PBEsol+SOC gives TaSi2C3 [P3m1] (at 6 GPa) a density of states within about 0.4 eV of the Fermi energy of 0.209 states/eV per atom.
r2SCAN gives Sn3Cu2AuPd6 [Pmmm, no. 47] (under biaxial strain of -1.5% in the (010) plane) a density of states within about 0.4 eV of the Fermi energy of 0.434 states/eV per atom, an E(ε) − E(0) of 3.298 meV atom⁻¹ and a direction-averaged in-plane stress σ_ip (positive for tension) of -2.350 GPa.
PBEsol gives Al2Co8TiW [P3m1, no. 156] a density of states within about 0.4 eV of the Fermi energy of 1.261 states/eV per atom, a spin polarisation of the electronic states near the Fermi level of -9.38 % and a largest single-site spin moment (m_max) of 0.777 Bohr magnetons.
optB88-vdW gives Zr4In2AlGa [Cmmm] a density of states within about 0.4 eV of the Fermi energy of 0.687 states/eV per atom.
r2SCAN+D3(BJ) gives C9H7Bi3 [P-1, no. 2] a density of states within about 0.4 eV of the Fermi energy of 0.130 states/eV per atom.
PBEsol predicts that Pd5VTe [P4/mmm, no. 123] ([001] axis strained uniaxially by +0.75%) has a density of states within about 0.4 eV of the Fermi energy of 0.889 states/eV per atom, a largest single-site spin moment (m_max) of 1.543 Bohr magnetons, an E(ε) − E(0) of 0.211 meV atom⁻¹ and a σ (uniaxial, tension positive) of 0.760 GPa.
r2SCAN gives Rh3Mn2Ge [P63/mmc, no. 194] (remark: not the ground state) a density of states within about 0.4 eV of the Fermi energy of 0.598 states/eV per atom, a spin polarisation of the electronic states near the Fermi level of 5.90 %, a Voigt–Reuss–Hill shear modulus of 61.34 GPa, an E_Hill of 164.2 GPa, an elastic tensor component C11 of 263.7 GPa and an elastic tensor component C12 of 114.2 GPa.
PBEsol predicts that Ni9CoFe2 [P4/mmm, no. 123] has a density of states within about 0.4 eV of the Fermi energy of 1.093 states/eV per atom, a spin polarisation of the electronic states near the Fermi level of -66.34 %, a largest single-site spin moment (m_max) of 2.780 Bohr magnetons, a MAE (positive for easy axis) of -0.037 meV atom⁻¹, a volumetric magnetocrystalline anisotropy K_mc (positive for easy axis, negative for easy plane) of -0.558 MJ/m³ and an element-resolved orbital moment for the most magnetic element of 0.053 Bohr magnetons.